Calculated properties

Formula, System, Method, Remark, Charge state with the lowest formation energy [e]
an extra Mg atom in amorphous silicon oxycarbide with 9% C and no H, Fermi level at mid-gap, DD-PBE0 on r²SCAN geometries, not checked against measurements; the glass is a bond-switching model; no lower charge was tried, 2